Simulation summary

We ran LAK on Hf8O13 (hafnium oxide) (R-3, no. 148) ((10-10)-plane biaxial strain: +0.8%) and found that its theoretical electronic band gap is 0.88 eV. We ran rev-vdW-DF2 on Sr2Sn2As3Cl3 (Cm, no. 8) ((100)-plane biaxial strain: -2.25%) and found that its theoretical density is 4.572 g/cm3. We ran DFT-PBEsol on tin(IV) oxide (C222_1, no. 20) and found that its theoretical electronic band gap is 2.14 eV. When SnO2 (tetragonal, P42/mnm) is measured, the band gap is 3.6 eV. We ran DFT-PBE on La2SSe2 (P-6m2, no. 187) ((10-10)-plane biaxial strain: -2.4%) and found that its average volume per atom is 34.3 Å³ per atom.